formula & symmetry & system & theory & result & measured \\
\hline
Ni$_{2}$GeO$_{4}$ & Fd-3m, no. 227 & - & DD-r2SCANH & calculated width of the largest electronic gap close to E$_{F}$ 3.694 eV; calculated E$_{gap}$ (HOMO-LUMO) 3.694 eV; highest spin moment of any atom 1.715 μ_B & ordered moment = 2.2 μB (cubic, for Ni, 4.2 K) \\
Si$_{5}$C$_{3}$ & I-42m, no. 121 & - & HSE06 hybrid DFT & calculated width of the largest electronic gap close to E$_{F}$ 0.940 eV; calculated E$_{gap}$ (HOMO-LUMO) 0.940 eV & - \\
quartz (SiO$_{2}$) & P3$_{2}$21, no. 154 & - & AM05 & calculated width of the largest electronic gap close to E$_{F}$ 5.969 eV; calculated E$_{gap}$ (HOMO-LUMO) 5.969 eV & band gap = 9.0 eV (quartz, approximate) \\
Mg2Ga3AlO8 & C2/m & neutral O vacancy (next to 1 Al, 2 Ga and 1 Mg), 28-atom cell & HSE06 hybrid DFT & calculated width of the largest electronic gap close to E$_{F}$ 2.892 eV; calculated E$_{gap}$ (HOMO-LUMO) 2.892 eV & - \\
MgP$_{2}$ & P4$_{3}$2$_{1}$2, no. 96 & - & mTASK & calculated width of the largest electronic gap close to E$_{F}$ 2.629 eV; calculated E$_{gap}$ (HOMO-LUMO) 2.629 eV & - \\
BaO8Cl2 & Fddd & F substituting for O (2-fold site), 1 in 32 & r2SCAN meta-GGA & calculated width of the largest electronic gap close to E$_{F}$ 4.553 eV; calculated E$_{gap}$ (HOMO-LUMO) 1.420 eV & - \\
chalcopyrite AlAgS$_{2}$ & I-42d, no. 122 & - & RS-DDH & calculated width of the largest electronic gap close to E$_{F}$ 3.446 eV; calculated E$_{gap}$ (HOMO-LUMO) 3.446 eV & band gap = 3.13 eV (chalcopyrite) \\
MgCN$_{2}$ & R-3m, no. 166 & - & vdW-DF2 & calculated width of the largest electronic gap close to E$_{F}$ 3.803 eV; calculated E$_{gap}$ (HOMO-LUMO) 3.803 eV & - \\
ScAsO$_{3}$ & R3m, no. 160 & - & HSE06 hybrid DFT & calculated width of the largest electronic gap close to E$_{F}$ 5.659 eV; calculated E$_{gap}$ (HOMO-LUMO) 5.659 eV & - \\
cinnabar (HgS) & P3$_{2}$21, no. 154 & - & HSE06+D3(BJ) & calculated width of the largest electronic gap close to E$_{F}$ 2.150 eV; calculated E$_{gap}$ (HOMO-LUMO) 2.150 eV & band gap = 2.0 eV (α (cinnabar, hexagonal)) \\
BaCrSn2F8 & P-1 & In substituting for Sn, 1 in 6 & rVV10 & calculated width of the largest electronic gap close to E$_{F}$ 0.788 eV; calculated E$_{gap}$ (HOMO-LUMO) 0.289 eV & - \\
ScAlN2 & Pmc21 & neutral N vacancy (4-fold site), 32-atom cell & HSE06 hybrid DFT & calculated width of the largest electronic gap close to E$_{F}$ 1.324 eV; calculated E$_{gap}$ (HOMO-LUMO) 0.303 eV; M$_{tot}$ per cell 1 μ_B; highest spin moment of any atom 0.114 μ_B & - \\